isolated neutral O–Sb atom pair, classical trajectories on the repulsive branch of the lowest potential curve found, O impinging on stationary Sb, laboratory impact energy | scalar-relativistic r2SCAN (remark: not checked against measurements) | stopping cross section due to elastic nuclear collisions at 113 eV: 72.8 eV Å² | stopping cross section due to elastic nuclear collisions at 339 eV: 128 eV Å² | stopping cross section due to elastic nuclear collisions at 1131 eV: 210 eV Å² | stopping cross section due to elastic nuclear collisions at 3394 eV: 286 eV Å²
C2H4 adsorbed on Mo(321) | r2SCAN+rVV10//rev-vdW-DF2 (remark: the same calculation in rev-vdW-DF2 missed its lab check) | adsorption energy ΔE_ads (exothermic negative): -2.09 eV | energy of formation from CH4(g) and H2(g): 0.53 eV
Ruddlesden-Popper form of Sr2ZrO4, pseudomorphic (001) layer, equibiaxial strain 0%, crystal symmetry P42/ncm | DD-PBE0 on r2SCAN+rVV10 geometries (remark: not checked against measurements) | computed band gap: 5.59 eV
TiO2 in the rutile structure, pseudomorphic (001) layer on RuO2, P42/mnm symmetry | DFT-PBEsol (remark: not checked against measurements) | computed band gap: 1.87 eV
amorphous indium gallium zinc oxide with an atomic ratio of In:Ga:Zn = 1:1:4, O atom (bonded to 1 In, 1 Ga and 1 Zn; 2.81 Å from the defect) at an O vacancy holding one H (charge -1; as H on metal; the missing O was bonded to 2 Ga and 1 Zn; nearest metals Ga at 1.8 Å, Zn at 1.9 Å, Ga at 2.7 Å, Ga at 3.1 Å and Ga at 3.4 Å) | LAK on r2SCAN geometries (remark: such values missed their lab check; a learned potential made the glass; it may ionize in a larger cell; metals trap two of the electrons, and in HSE06 such forms are almost never as stable as charge +1) | NQCC C_Q for ¹⁷O: -2.85 MHz
conversion of C6H6* and O* to OH* and cyclic CCHCHCHCHCH* on iridium (111) | harmonic transition-state theory on r2SCAN+rVV10//rev-vdW-DF2 (remark: the same calculation in rev-vdW-DF2 missed its lab check on barriers) | log₁₀(k1/s⁻¹), forward step, per site with θ = 1 for each adsorbed reactant, T = 200 °C: -5.5 | log₁₀(k1/s⁻¹), forward step, per site with θ = 1 for each adsorbed reactant, T = 300 °C: -2.2 | log₁₀(k1/s⁻¹), forward step, per site with θ = 1 for each adsorbed reactant, T = 400 °C: 0.2 | log10 of the reverse rate constant in s⁻¹ at 300 °C, per site at unit coverages: 3.8
bare TiN(100) surface, TiCl4 adsorbed on a full inhibitor layer of butanethiol (bound by BuSH → C4H9S* + ½ H2; 5.6 per nm²), less one molecule per cell,, 1.78 nm² surface unit cell | rev-vdW-DF2//r2SCAN+rVV10 (remark: not checked against measurements; its electronic state is in doubt; the reference layer relaxed to a lower form) | molecular adsorption energy (negative if bound): -0.41 eV
a free-standing (100) film of 3 cation layers cut from tetragonal (P42/nmc) ZrO2, indexed on a 3.6 × 3.6 × 5.2 Å cell, bare | r2SCAN+rVV10 (remark: not checked against measurements; the film left that phase as it relaxed, and what it became depends on the search) | excess normal force per unit width per face along the 5.20 Å cell edge (positive in tension): 0.30 N/m | excess stress per surface transverse to the 5.20 Å cell edge (positive values tensile): 3.51 N/m | magnitude of the excess shear force per unit length per face along the 5.20 Å cell edge: 0.12 N/m
Ni(MeCp)2 adsorbed on hydroxylated α-Al2O3(0001), with 15.3 bridging OH per nm², molecularly adsorbed at 0.73 per nm² | HSE06-D3//r2SCAN+rVV10 (remark: not checked against measurements) | adsorbate binding energy Eb (more negative = stronger binding): -0.90 eV
SiO2(101) surface (α-cristobalite) bearing 4.9 OH/nm² as single silanols, reaction La-O-H* + Hf(NMe2)4 → La-O-Hf(NMe2)3* + HNMe2 (next cycle's ligand exchange; following O-H* + LaCp3 → O-La(C5H5)2* + CpH and then O-La(C5H5)2* + H2O → O-La(C5H5)(OH)* + CpH and then O-La(C5H5)(OH)* + H2O → O-La(OH)2* + CpH; the grafted La is bonded to two O and two OH of the surface), surface cell area 1.63 nm² | RPBE//r2SCAN+rVV10 (remark: not checked against measurements) | reaction energy after desorption of the gaseous product, relative to the separated reactants: -0.69 eV | reaction energy from separated reactants to adsorbed products, before desorption: -1.14 eV | product desorption energy: 0.45 eV
β-Si3N4(0001) surface with 6.0 NH2 and 6.0 NH groups per nm², C atom (in C3H7Cl2Si; bonded to 2 H and 2 C) of the adsorbed product of the step N-H* + Si(nPr)Cl3 → N-Si(nPr)Cl2* + HCl, coverage 0.67 × 10¹⁴ cm⁻² | PBEsol ΔSCF on r2SCAN+rVV10 geometries (remark: its lab check passed, but had no case like this; the product may have lower forms) | EB(C 1s) (adsorbate-free surface E_vac = 0, calibrated to one experimental line): 289.10 eV
rutile-phase TiO2 containing 1 Y and 1 Sb in place of Ti atoms per 8 formula units, lowest-energy config. found, stress = 0, SG C2/m, ideal rutile axes a ≤ b | DFT-PBEsol (remark: the same calculation in r2SCAN+rVV10 missed its lab check; functionals disagree on whether it's polar; undoped rutile TiO2 comes out much too soft) | wavenumber of the soft transverse optical phonon polarised along a: 21 cm-1 | polar soft-mode frequency ωSM along b: 21 cm-1 | frequency of the c-polarised soft phonon: 58 cm-1 | fraction of the a-axis ionic permittivity due to the soft mode: 0.38 | soft-mode fraction of the ionic dielectric tensor component ε_ion,bb: 0.38 | soft-mode fraction of the ionic dielectric tensor component ε_ion,cc: 0.85
cobalt monosilicide (CoSi) (P2_13), vanadium-on-Co substitution | DFT-r2SCAN (remark: it's magnetic in only some functionals) | defect relaxation volume (216-site supercell): 7.6 Å3 | separation between the defect atom and its nearest Si neighbour: 2.35 Å | Bader charge on the V point-defect atom: 0.89 e | m_loc(V defect), sign relative to the total moment of the cell: 1.52 Bohr magnetons
amorphous indium gallium zinc oxide with an atomic ratio of In:Ga:Zn = 4:1:1, In atom (neighbours O at 2.02, 2.12, 2.25 and 2.43 Å; H at 1.80 Å; nearest metal In at 3.27 Å; 1.8 Å from the defect) at an O vacancy holding one H (charge 0; as H on metal; the missing O was bonded to 3 In and 1 Ga; nearest metals In at 2.1 Å, In at 2.4 Å, Ga at 2.6 Å, In at 3.0 Å and In at 3.0 Å) | HSE06 on r2SCAN geometries (remark: not checked against measurements; a learned potential made the glass; this method's Ga and In couplings were 30 to 70% too small in two measured radicals; the isotropic part lacks core polarization; this form is never the stable one in HSE06) | ¹¹⁵In isotropic hyperfine coupling constant: 128 MHz | ¹¹⁵In hyperfine coupling tensor principal component (smallest in magnitude): 121 MHz | intermediate-magnitude principal value of the ¹¹⁵In hyperfine tensor: 121 MHz | ¹¹⁵In A-tensor principal value (largest by absolute value): 141 MHz
the gas-phase ion-pair formation e⁻ + SiHEt → SiEt⁺ + H⁻ + e⁻ | B2GP-PLYP-D3(BJ)//ωB97X-D3(BJ) (remark: not checked against measurements) | thermodynamic threshold energy at 0 K: 9.34 eV
Ti_4/β-Mo2N(001) (bare surface), without surface reaction | RPBE (remark: the same calculation in r2SCAN+rVV10 missed its lab check; rests on an intact structure that is metastable against reacting with the surface) | energy of the heaped or upright form less the flat-lying form: 2.13 eV